Task: estimate the MACE-MPA-0 (machine-learned potential) result for a neutral H interstitial in TiO2 in P3121 (27-atom cell, O-rich).
Answer: E_f -0.32 eV

Q: What does PBEsol give for a (100) slab of anhydrite (anhydrous calcium sulfate) in Cmcm, #63 (3.5 Å film)?
A: The electron affinity (EA) is 1.97 eV.

Task: estimate the PBEsol result for a B substitutional on C (B(C)) (next to 4 Ta and 2 V) in VTaC2 in P4/mmm, #123 (1 in 16).
Answer: D(E) averaged from about 0.4 eV below to about 0.4 eV above EF 0.493 states/eV per atom

Task: estimate the PBEsol result for a (010)-oriented NbW2MoSi8 surface in Cmmm, #65 (7.9 Å film).
Answer: work function Φ 4.44 eV

Task: estimate the MACE-MPA-0 (machine-learned potential) result for a neutral Y vacancy defect (Vac(Y)) in rocksalt yttrium monobismuthide (32-atom cell, Y-rich).
Answer: E_f 3.51 eV

Q: What does r2SCAN give for the (010) surface of CrAs in Pnma (5.4 Å film) (remark: doubtful: it includes the strain energy of another functional's geometry)?
A: The specific surface energy is 1.30 J/m2.

Q: What does WC give for a (010)-oriented InGa3As4 surface in Cm, #8 (10.4 Å film)?
A: The ionization potential is 5.06 eV.

Task: estimate the r2SCAN result for a (110)-oriented SnGeSe2 surface in Cmc21, #36 (8.3 Å film).
Answer: ionization potential 4.78 eV

Q: What does LDA give for a neutral Zn vacancy defect (Vac(Zn)) in MgZnO2 in R-3m, #166 (52-atom cell, from the pure elements) (remark: doubtful: it includes the strain energy of another functional's geometry)?
A: The E_f is 5.18 eV.

Q: What does LDA give for a freestanding sheet of ZrSeTe in P-3m1, #164 (2 layers)?
A: The cleaving energy is 0.24 J/m2.

Q: What does HSEsol give for a (11-20)-oriented InAlN2 surface in R-3m, #166 (4.6 Å film)?
A: The calculated band gap is 0.00 eV.
Experimentally, Al0.5In0.5N (alloy, wurtzite, P63mc) has an optical gap of 2.56 eV (film, sputtered on sapphire, degenerate n-type 10^20-10^21 cm-3, Burstein-Moss shifted).

Task: estimate the HSE06 result for a freestanding sheet of molybdenum(IV) telluride.
Answer: calculated band gap 1.70 eV

Q: What does PBE give for the (010) surface of MnFeCo2 in Immm (8.1 Å film)?
A: The specific surface energy is 2.15 J/m2.

Q: What does PBE give for a (100)-oriented GeSnO4 surface in Cmmm, #65 (6.5 Å film)?
A: The ionization potential is 8.11 eV.

Task: estimate the r2SCAN result for a Ti substitutional on Ga (Ti(Ga)) in K2NaGaAs2 in C2/c, #15 (1 in 4) (remark: doubtful).
Answer: net magnetic moment of the simulation cell (spin only) 1 μB

Q: What does r2SCAN give for a (100)-oriented HfTi2 surface in C2/m, #12 (4.8 Å film) (remark: doubtful: it includes the strain energy of another functional's geometry)?
A: The specific surface energy is 1.83 J/m2.

Task: estimate the r2SCAN+D3(BJ) result for TiPtSe2Te2 in Pm.
Answer: formation enthalpy -0.69 eV/atom

Q: What does PBE give for SiGe5N8 in I-4, #82 (remark: doubtful: it includes the strain energy of another functional's geometry)?
A: The mixing enthalpy with respect to I-43d Ge3N4 and I-43d Si3N4 is 4.055 meV/atom.

Q: What does PBE give for a Pb substitutional on Li (Pb(Li)) (3-fold site) in Li2HfWO6 in R3, #146 (1 in 8) (remark: doubtful)?
A: The net magnetic moment of the simulation cell (spin only) is 0.177 μB and the max. atomic spin moment ms is 0.043 μB.

Task: estimate the PBE result for InAl2BP4 in Pm, #6.
Answer: density 3.224 g/cm^3, avg. NN distance rNN 2.229 Å, lattice constant a 7.601 Å, cell length b 3.771 Å, c-axis lattice parameter 10.91 Å and lattice angle β of the conventional cell 90.30 degrees

Task: estimate the LDA result for ScInN2 in C2/m, #12.
Answer: mean atomic volume 11.6 Å³ per atom

Q: What does HSEsol give for a freestanding sheet of cadmium dichloride?
A: The electron affinity (EA) is 3.54 eV.

Task: estimate the TPSS result for a (100) slab of argutite (germanium(IV) oxide) (8.8 Å film).
Answer: electron affinity (EA) 5.94 eV

Task: estimate the PBE result for a (010)-oriented NbW2 surface in Cmmm, #65 (9.1 Å film).
Answer: avg. NN distance rNN 2.724 Å, height difference between the highest and lowest nuclei in the film 6.871 Å and closest atom–atom distance 2.674 Å

Q: What does r2SCAN give for the (001) surface of orthorhombic CaCl2 in Pnnm (8.2 Å film)?
A: The electron affinity (EA) is 1.58 eV.

Q: What does PBE give for a (010)-oriented Ni2GeSi surface in P21/m, #11 (6.8 Å film)?
A: The work function Φ is 4.60 eV.

Q: What does MACE-MPA-0 (machine-learned potential) give for a (100)-oriented magnesium metasilicate surface in C2/m, #12 (12.6 Å film)?
A: The specific surface energy is 0.20 J/m2.

Task: estimate the PET-MAD-S 1.6 (machine-learned potential) result for Ta2NbC3 in P-3m1.
Answer: single-crystal elastic constant C44 194.5 GPa

Task: estimate the r2SCAN result for a neutral F interstitial in rutile SnO2 in P42/mnm (24-atom cell).
Answer: calculated width of the largest electronic gap close to EF 0.982 eV and calculated gap between the highest occupied and lowest unoccupied levels 0.982 eV
In the lab, SnO2 (P42/mnm) shows a band gap of 3.6 eV (n-type).

Q: What does rVV10 give for a neutral Se vacancy defect (Vac(Se)) in orthorhombic palladium diselenide in Pbca, #61 (24-atom cell, Pd-rich)?
A: The E_f is 0.76 eV.

Task: estimate the PBEsol result for a (110)-oriented elemental tantalum surface in Im-3m, #229 (18.6 Å film).
Answer: specific surface energy 2.60 J/m2
In experiments on Ta (bcc, Im-3m), the mean surface energy is 2.8 J/m².

Q: What does LDA give for a sheet of Janus SnSSe in P3m1 (5 layers) (remark: doubtful)?
A: The electron affinity (EA) is 6.27 eV.